According to r²SCAN+U, Fe3MoO6 (R3) has a volume per atom of 10.6 A^3/atom. According to r²SCAN, CrNi2Ga2 (C2/m) has a ρ_calc of 7.63 g/cm3, an E_hull (compound itself excluded from the hull) of 26 meV atom⁻¹, a crystal binding energy relative to isolated atoms of 3.99 eV/atom and a N(E_F) of 0.34 per eV per atom. According to r²SCAN, AlSiTe3 (P-31m) has a ρ_calc of 4.75 g/cm3 and a crystal binding energy relative to isolated atoms of 3.35 eV/atom. At the r²SCAN level, NiAl3SiN5 (Pbam) shows a ρ_calc of 3.78 g/cm3, an E_hull (compound itself excluded from the hull) of 136 meV atom⁻¹, a crystal binding energy relative to isolated atoms of 5.55 eV/atom and a N(E_F) of 0.06 per eV per atom.